{"compound": "Y5Gd3O12", "space_group": "#1", "method": "r2SCAN meta-GGA", "magnetisation [T]": 0.27}
{"compound": "Np3InK4Se8", "space_group": "#166", "method": "r2SCAN+rVV10", "magnetisation [T]": 0.29, "spin polarisation at Fermi level [%]": 79}
{"compound": "Ba3CaRh2O9", "space_group": "C2/c", "method": "r2SCAN meta-GGA", "magnetisation [T]": 0.21, "spin polarisation at Fermi level [%]": -100}
{"compound": "TiTlRb2Cl6", "space_group": "#59", "method": "r2SCAN+U+rVV10", "magnetisation [T]": 0.036}
{"compound": "ReLiKF6", "space_group": "#163", "method": "r2SCAN meta-GGA", "magnetisation [T]": 0.25}
{"compound": "NiMgSrF6", "space_group": "#163", "method": "r2SCAN+U", "magnetisation [T]": 0.19}
{"compound": "V2CrSe4S2", "space_group": "#156", "method": "r2SCAN+rVV10", "magnetisation [T]": 0.003, "spin polarisation at Fermi level [%]": 73}
{"compound": "VTaF6", "space_group": "#166", "method": "r2SCAN+U", "magnetisation [T]": 0.18}